Relaxed structures from a DFT study of HBr adsorbed on AlN(0001), with three F for every four top Al atoms

They can include metastable forms and reference structures, such as a clean host or a free molecule. Learned potentials proposed many of the starting structures, and made any amorphous part.

A slab (Al48BrF9H10N48), relaxed in r2SCAN+rVV10 with the first 57 atoms held:
116
Lattice="10.7517 0 0 -5.3759 9.3113 0 0 0 28" pbc="T T F"
H 1.787 0.009 5
H -0.885 1.552 5
H 1.787 3.095 5
H 7.163 3.113 5
H 4.49 4.655 5
H 1.787 6.216 5
H 7.163 6.198 5
H -0.885 7.759 5
H 1.787 9.302 5
N 7.169 0.002 6.022
N 4.48 1.552 6.022
N 9.854 1.552 6.023
N 1.793 3.105 6.023
N 7.169 3.102 6.022
N -0.896 4.656 6.022
N 4.478 4.656 6.023
N -3.583 6.209 6.022
N 1.793 6.206 6.023
N -0.898 7.759 6.023
N 4.48 7.759 6.022
N -3.583 9.309 6.023
Al 3.621 0.064 6.586
Al 0.896 1.552 6.617
Al 6.199 1.552 6.586
Al 3.621 3.04 6.586
Al -1.755 3.167 6.586
Al 0.823 4.655 6.586
Al 6.272 4.656 6.617
Al -1.755 6.144 6.586
Al 3.621 6.271 6.586
Al 0.896 7.759 6.617
Al 6.199 7.759 6.586
Al 3.621 9.248 6.586
N 3.584 0 8.481
N 8.96 0 8.481
N 0.896 1.552 8.481
N 6.272 1.552 8.481
N -1.792 3.104 8.481
N 3.584 3.104 8.481
N 0.896 4.656 8.481
N 6.272 4.656 8.481
N -1.792 6.207 8.481
N 3.584 6.207 8.481
N -4.48 7.759 8.481
N 0.896 7.759 8.481
Al 1.792 0 9.069
Al 7.168 0 9.069
Al -0.896 1.552 9.069
Al 4.48 1.552 9.069
Al 1.792 3.104 9.069
Al 7.168 3.104 9.069
Al -0.896 4.656 9.069
Al 4.48 4.656 9.069
Al -3.584 6.207 9.069
Al 1.792 6.207 9.069
Al -0.896 7.759 9.069
Al 4.48 7.759 9.069
N 1.783 0.02 10.938
N 4.472 1.561 10.927
N 7.155 3.096 10.949
N 4.479 4.657 10.945
N -3.574 6.239 10.937
N -0.865 7.729 10.924
N 7.164 0.001 10.955
N 9.848 1.556 10.972
N 1.779 3.106 10.953
N -0.909 4.636 10.965
N 1.812 6.203 10.97
N 4.487 7.752 10.979
Al 3.572 3.106 11.55
Al 6.283 4.681 11.5
Al -1.774 9.288 11.465
Al 6.244 1.541 11.57
Al 0.89 1.563 11.583
Al 8.928 3.097 11.595
Al 0.888 4.661 11.584
Al -1.786 6.203 11.565
Al 3.603 6.197 11.624
Al -4.466 7.788 11.596
Al 0.915 7.753 11.59
Al 3.578 9.302 11.583
N 6.313 4.729 13.328
N -1.735 9.239 13.278
N 3.558 3.105 13.432
N -1.781 6.193 13.448
N 6.171 1.541 13.463
N 0.88 1.573 13.486
N 8.857 3.078 13.532
N 0.86 4.667 13.462
N 0.936 7.755 13.469
N -4.414 7.851 13.501
N 3.575 9.302 13.463
N 3.657 6.155 13.557
Al 1.937 0.098 14.006
Al 4.335 1.496 14.016
Al 9.826 1.527 14.035
Al 6.976 3.134 14.019
Al 4.591 4.557 14.017
Al -3.57 6.246 14.045
Al -0.867 7.744 14.015
Al 7.155 0.015 14.097
Al 1.782 3.143 14.106
Al -0.929 4.65 14.061
Al 1.812 6.198 14.127
Al 4.525 7.78 14.133
F 2.967 1.088 15.27
F 5.525 3.446 15.278
F 7.192 0.403 15.717
F 6.951 6.052 15.68
F -1.078 7.908 15.656
F -0.827 1.696 15.808
F 1.795 3.346 15.752
F 1.788 6.273 15.776
F 4.618 8.007 15.77
H -0.899 2.754 16.188
Br -1.133 4.455 16.432

A slab (Al48BrF9H10N48), relaxed in r2SCAN+rVV10 with the first 57 atoms held:
116
Lattice="10.7517 0 0 -5.3759 9.3113 0 0 0 28" pbc="T T F"
H 1.787 0.009 5
H -0.885 1.552 5
H 1.787 3.095 5
H 7.163 3.113 5
H 4.49 4.655 5
H 1.787 6.216 5
H 7.163 6.198 5
H -0.885 7.759 5
H 1.787 9.302 5
N 7.169 0.002 6.022
N 4.48 1.552 6.022
N 9.854 1.552 6.023
N 1.793 3.105 6.023
N 7.169 3.102 6.022
N -0.896 4.656 6.022
N 4.478 4.656 6.023
N -3.583 6.209 6.022
N 1.793 6.206 6.023
N -0.898 7.759 6.023
N 4.48 7.759 6.022
N -3.583 9.309 6.023
Al 3.621 0.064 6.586
Al 0.896 1.552 6.617
Al 6.199 1.552 6.586
Al 3.621 3.04 6.586
Al -1.755 3.167 6.586
Al 0.823 4.655 6.586
Al 6.272 4.656 6.617
Al -1.755 6.144 6.586
Al 3.621 6.271 6.586
Al 0.896 7.759 6.617
Al 6.199 7.759 6.586
Al 3.621 9.248 6.586
N 3.584 0 8.481
N 8.96 0 8.481
N 0.896 1.552 8.481
N 6.272 1.552 8.481
N -1.792 3.104 8.481
N 3.584 3.104 8.481
N 0.896 4.656 8.481
N 6.272 4.656 8.481
N -1.792 6.207 8.481
N 3.584 6.207 8.481
N -4.48 7.759 8.481
N 0.896 7.759 8.481
Al 1.792 0 9.069
Al 7.168 0 9.069
Al -0.896 1.552 9.069
Al 4.48 1.552 9.069
Al 1.792 3.104 9.069
Al 7.168 3.104 9.069
Al -0.896 4.656 9.069
Al 4.48 4.656 9.069
Al -3.584 6.207 9.069
Al 1.792 6.207 9.069
Al -0.896 7.759 9.069
Al 4.48 7.759 9.069
N 4.506 1.55 10.95
N 1.798 3.067 10.925
N 7.176 3.114 10.946
N -0.905 4.64 10.928
N 4.452 4.659 10.938
N -3.575 6.231 10.916
N -0.879 7.775 10.932
N 7.171 0.008 10.976
N 9.846 1.559 10.983
N 1.787 6.222 10.96
N 4.478 7.737 10.998
N -3.595 9.303 10.962
Al 3.588 3.083 11.547
Al 0.898 4.628 11.476
Al 6.265 4.68 11.466
Al -1.774 6.216 11.496
Al 3.59 0.009 11.556
Al 0.891 1.54 11.584
Al 6.291 1.577 11.617
Al 8.947 3.121 11.622
Al 3.561 6.187 11.627
Al -4.473 7.746 11.608
Al 0.889 7.777 11.599
Al 3.586 9.302 11.605
N 0.902 4.569 13.296
N 6.237 4.764 13.267
N -1.744 6.22 13.332
N 3.585 0.021 13.418
N 3.589 3.064 13.417
N 0.89 1.528 13.482
N 6.324 1.635 13.524
N -4.44 7.715 13.543
N 0.868 7.782 13.506
N 3.605 9.291 13.494
N -1.812 3.169 13.575
N 3.503 6.128 13.599
Al 1.81 3.098 14.002
Al 4.538 4.553 13.999
Al -0.82 4.759 14.014
Al -3.477 6.127 13.983
Al 1.612 6.131 14.026
Al 7.179 0.03 14.119
Al 4.506 1.549 14.101
Al 9.835 1.566 14.066
Al 7.063 3.328 14.145
Al 4.469 7.712 14.14
Al -0.96 7.768 14.075
Al -3.55 9.301 14.058
F 5.45 3.708 15.325
F 7.742 4.916 15.288
F 0.198 5.782 15.276
F 1.821 3.425 15.644
F -1.729 7.654 15.583
F 4.419 1.278 15.737
F -0.852 1.61 15.782
F 4.536 7.562 15.797
F 1.84 9.262 15.776
H 0.31 0.931 16.332
Br 1.629 0.211 16.504

A slab (Al48BrF9H10N48), relaxed in r2SCAN+rVV10 with the first 57 atoms held:
116
Lattice="10.7517 0 0 -5.3759 9.3113 0 0 0 28" pbc="T T F"
H 1.787 0.009 5
H -0.885 1.552 5
H 1.787 3.095 5
H 7.163 3.113 5
H 4.49 4.655 5
H 1.787 6.216 5
H 7.163 6.198 5
H -0.885 7.759 5
H 1.787 9.302 5
N 7.169 0.002 6.022
N 4.48 1.552 6.022
N 9.854 1.552 6.023
N 1.793 3.105 6.023
N 7.169 3.102 6.022
N -0.896 4.656 6.022
N 4.478 4.656 6.023
N -3.583 6.209 6.022
N 1.793 6.206 6.023
N -0.898 7.759 6.023
N 4.48 7.759 6.022
N -3.583 9.309 6.023
Al 3.621 0.064 6.586
Al 0.896 1.552 6.617
Al 6.199 1.552 6.586
Al 3.621 3.04 6.586
Al -1.755 3.167 6.586
Al 0.823 4.655 6.586
Al 6.272 4.656 6.617
Al -1.755 6.144 6.586
Al 3.621 6.271 6.586
Al 0.896 7.759 6.617
Al 6.199 7.759 6.586
Al 3.621 9.248 6.586
N 3.584 0 8.481
N 8.96 0 8.481
N 0.896 1.552 8.481
N 6.272 1.552 8.481
N -1.792 3.104 8.481
N 3.584 3.104 8.481
N 0.896 4.656 8.481
N 6.272 4.656 8.481
N -1.792 6.207 8.481
N 3.584 6.207 8.481
N -4.48 7.759 8.481
N 0.896 7.759 8.481
Al 1.792 0 9.069
Al 7.168 0 9.069
Al -0.896 1.552 9.069
Al 4.48 1.552 9.069
Al 1.792 3.104 9.069
Al 7.168 3.104 9.069
Al -0.896 4.656 9.069
Al 4.48 4.656 9.069
Al -3.584 6.207 9.069
Al 1.792 6.207 9.069
Al -0.896 7.759 9.069
Al 4.48 7.759 9.069
N 4.489 1.533 10.907
N 1.781 3.11 10.933
N 4.482 4.667 10.92
N -0.876 7.732 10.933
N 1.781 0.024 10.955
N 9.846 1.563 10.977
N 7.15 3.11 10.964
N -0.908 4.635 10.974
N -3.582 6.234 10.955
N 1.803 6.2 10.966
N 4.493 7.755 10.98
N 1.798 9.304 10.952
Al 3.595 3.096 11.468
Al 6.255 4.686 11.549
Al -1.777 9.29 11.488
Al 6.259 1.537 11.555
Al 0.888 1.583 11.587
Al 8.924 3.099 11.622
Al 0.891 4.651 11.575
Al -1.791 6.198 11.574
Al 3.603 6.194 11.605
Al -4.468 7.787 11.614
Al 0.91 7.753 11.575
Al 3.588 9.306 11.595
N 3.62 3.049 13.278
N -1.746 9.253 13.325
N 6.209 1.517 13.44
N 6.221 4.738 13.397
N 0.902 1.641 13.487
N 0.887 4.648 13.476
N -1.784 6.187 13.458
N 3.614 6.162 13.514
N 0.923 7.741 13.457
N -4.422 7.859 13.546
N 3.589 9.304 13.473
N 8.839 3.099 13.574
Al 1.909 0.143 13.991
Al 4.385 1.521 13.976
Al 6.944 3.137 14.016
Al 1.817 6.198 14.03
Al -0.883 7.746 14.023
Al 7.166 0.004 14.079
Al 9.839 1.542 14.122
Al 1.93 3.165 14.059
Al 4.439 4.514 14.123
Al -0.92 4.64 14.075
Al -3.583 6.226 14.08
Al 4.5 7.763 14.126
F 2.908 1.341 15.23
F 5.481 3.28 15.27
F 2.86 4.148 15.328
F 7.078 0.198 15.727
F 7.138 5.95 15.721
F -1.024 7.934 15.673
F -0.715 1.472 15.77
F 1.577 6.369 15.822
F 4.451 7.617 15.777
H 0.782 5.792 16.203
Br -0.621 4.63 16.436

A slab (Al48BrF9H10N48), relaxed in r2SCAN+rVV10 with the first 57 atoms held:
116
Lattice="10.7517 0 0 -5.3759 9.3113 0 0 0 28" pbc="T T F"
H 1.787 0.009 5
H -0.885 1.552 5
H 1.787 3.095 5
H 7.163 3.113 5
H 4.49 4.655 5
H 1.787 6.216 5
H 7.163 6.198 5
H -0.885 7.759 5
H 1.787 9.302 5
N 7.169 0.002 6.022
N 4.48 1.552 6.022
N 9.854 1.552 6.023
N 1.793 3.105 6.023
N 7.169 3.102 6.022
N -0.896 4.656 6.022
N 4.478 4.656 6.023
N -3.583 6.209 6.022
N 1.793 6.206 6.023
N -0.898 7.759 6.023
N 4.48 7.759 6.022
N -3.583 9.309 6.023
Al 3.621 0.064 6.586
Al 0.896 1.552 6.617
Al 6.199 1.552 6.586
Al 3.621 3.04 6.586
Al -1.755 3.167 6.586
Al 0.823 4.655 6.586
Al 6.272 4.656 6.617
Al -1.755 6.144 6.586
Al 3.621 6.271 6.586
Al 0.896 7.759 6.617
Al 6.199 7.759 6.586
Al 3.621 9.248 6.586
N 3.584 0 8.481
N 8.96 0 8.481
N 0.896 1.552 8.481
N 6.272 1.552 8.481
N -1.792 3.104 8.481
N 3.584 3.104 8.481
N 0.896 4.656 8.481
N 6.272 4.656 8.481
N -1.792 6.207 8.481
N 3.584 6.207 8.481
N -4.48 7.759 8.481
N 0.896 7.759 8.481
Al 1.792 0 9.069
Al 7.168 0 9.069
Al -0.896 1.552 9.069
Al 4.48 1.552 9.069
Al 1.792 3.104 9.069
Al 7.168 3.104 9.069
Al -0.896 4.656 9.069
Al 4.48 4.656 9.069
Al -3.584 6.207 9.069
Al 1.792 6.207 9.069
Al -0.896 7.759 9.069
Al 4.48 7.759 9.069
N 4.497 1.579 10.93
N -0.898 4.644 10.922
N 7.159 6.197 10.931
N -0.882 7.778 10.907
N 7.174 0.002 10.957
N -0.88 1.556 10.983
N 1.793 3.071 10.956
N 7.179 3.115 10.965
N 4.471 4.677 10.968
N 1.773 6.207 10.964
N 4.467 7.749 10.978
N -3.596 9.294 10.956
Al 3.599 0.022 11.484
Al 0.88 4.625 11.544
Al -1.78 6.216 11.469
Al 8.965 0.002 11.593
Al 0.911 1.525 11.62
Al 6.281 1.56 11.568
Al -1.777 3.119 11.6
Al 3.588 3.114 11.576
Al 6.266 4.661 11.581
Al 3.548 6.21 11.625
Al 6.265 7.726 11.579
Al 0.883 7.772 11.566
N 3.626 0.058 13.316
N -1.751 6.264 13.281
N 3.593 3.123 13.449
N 0.848 4.57 13.394
N 8.969 0.011 13.482
N 6.291 1.574 13.452
N -1.763 3.141 13.515
N 6.269 4.665 13.47
N 6.282 7.666 13.478
N 0.834 7.795 13.456
N 0.949 1.452 13.569
N 3.461 6.217 13.56
Al 4.485 1.57 14.028
Al 7.173 3.124 14.029
Al 1.58 6.169 14.019
Al -0.995 7.796 13.976
Al -3.462 9.157 13.992
Al 7.158 0.003 14.071
Al -0.877 1.553 14.09
Al 1.812 3.095 14.08
Al 4.457 4.67 14.113
Al -0.929 4.803 14.127
Al -3.447 6.135 14.055
Al 4.469 7.75 14.119
F -2.472 7.974 15.231
F -2.499 5.15 15.322
F 0.116 6.013 15.276
F 4.329 1.314 15.666
F 1.783 3.346 15.724
F 1.743 9.178 15.729
F 7.137 2.834 15.821
F 4.659 4.69 15.759
F 4.7 7.864 15.762
H 8.036 2.442 16.206
Br -0.994 1.84 16.451

A slab (Al48F9H9N48), relaxed in r2SCAN+rVV10 with the first 57 atoms held:
114
Lattice="10.7517 0 0 -5.3759 9.3113 0 0 0 28" pbc="T T F"
H 1.787 0.009 5
H -0.885 1.552 5
H 1.787 3.095 5
H 7.163 3.113 5
H 4.49 4.655 5
H 1.787 6.216 5
H 7.163 6.198 5
H -0.885 7.759 5
H 1.787 9.302 5
N 7.169 0.002 6.022
N 4.48 1.552 6.022
N 9.854 1.552 6.023
N 1.793 3.105 6.023
N 7.169 3.102 6.022
N -0.896 4.656 6.022
N 4.478 4.656 6.023
N -3.583 6.209 6.022
N 1.793 6.206 6.023
N -0.898 7.759 6.023
N 4.48 7.759 6.022
N -3.583 9.309 6.023
Al 3.621 0.064 6.586
Al 0.896 1.552 6.617
Al 6.199 1.552 6.586
Al 3.621 3.04 6.586
Al -1.755 3.167 6.586
Al 0.823 4.655 6.586
Al 6.272 4.656 6.617
Al -1.755 6.144 6.586
Al 3.621 6.271 6.586
Al 0.896 7.759 6.617
Al 6.199 7.759 6.586
Al 3.621 9.248 6.586
N 3.584 0 8.481
N 8.96 0 8.481
N 0.896 1.552 8.481
N 6.272 1.552 8.481
N -1.792 3.104 8.481
N 3.584 3.104 8.481
N 0.896 4.656 8.481
N 6.272 4.656 8.481
N -1.792 6.207 8.481
N 3.584 6.207 8.481
N -4.48 7.759 8.481
N 0.896 7.759 8.481
Al 1.792 0 9.069
Al 7.168 0 9.069
Al -0.896 1.552 9.069
Al 4.48 1.552 9.069
Al 1.792 3.104 9.069
Al 7.168 3.104 9.069
Al -0.896 4.656 9.069
Al 4.48 4.656 9.069
Al -3.584 6.207 9.069
Al 1.792 6.207 9.069
Al -0.896 7.759 9.069
Al 4.48 7.759 9.069
N 7.166 0.004 10.945
N 4.493 1.585 10.936
N -0.891 4.65 10.92
N 7.157 6.184 10.931
N -0.887 7.78 10.902
N -3.594 9.286 10.946
N -0.881 1.557 10.997
N 1.795 3.075 10.958
N 7.179 3.112 10.966
N 4.472 4.676 10.983
N 1.778 6.21 10.963
N 4.469 7.748 10.971
Al 3.599 0.023 11.489
Al -1.782 6.218 11.465
Al 0.931 1.518 11.589
Al 6.278 1.561 11.587
Al -1.784 3.14 11.59
Al 3.586 3.117 11.598
Al 0.886 4.634 11.554
Al 6.268 4.649 11.614
Al 3.552 6.215 11.636
Al 6.268 7.716 11.575
Al 0.878 7.775 11.557
Al 3.57 9.298 11.561
N 3.61 0.058 13.319
N -1.75 6.263 13.272
N 0.867 4.593 13.406
N 0.82 7.804 13.428
N 8.947 0.012 13.451
N 0.943 1.43 13.541
N 6.28 1.558 13.461
N 3.569 3.128 13.487
N -1.727 3.151 13.513
N 6.277 4.636 13.508
N 6.282 7.646 13.462
N 3.473 6.25 13.578
Al -0.881 1.546 13.825
Al 4.481 1.566 14.044
Al 1.585 6.207 14.029
Al -0.997 7.797 13.962
Al -3.47 9.129 14.012
Al 7.144 0 14.097
Al 1.777 3.089 14.092
Al 4.461 4.679 14.127
Al -0.919 4.821 14.144
Al -3.438 6.118 14.058
Al 4.485 7.781 14.128
Al 7.199 3.083 14.158
F -2.497 7.96 15.225
F -2.457 5.149 15.315
F 0.121 6.047 15.274
F 4.282 1.284 15.672
F 7.387 2.638 15.748
F 1.433 3.161 15.723
F 4.851 8.192 15.708
F 1.86 8.871 15.7
F 4.535 4.773 15.781
